Simulation summary

formula  space group  case  method  remark  principal component of A(¹⁷⁷Hf) with the smallest absolute value [MHz]  ¹⁷⁷Hf principal hyperfine coupling constant (middle by magnitude) [MHz]  largest-magnitude principal value of the ¹⁷⁷Hf hyperfine tensor [MHz]
monoclinic HfO2  P21/c  C on O's site next to La on Hf's site, charge +2, spin 1/2, on the O site with 3 Hf at a mean 2.08 Å, about C1 symmetry, nucleus: Hf with 7 O at 2.02 to 2.27 Å, 3.21 Å from the atom with the most spin  hybrid DFT (HSE06)  the isotropic part lacks core polarization  28.2  28.7  34.5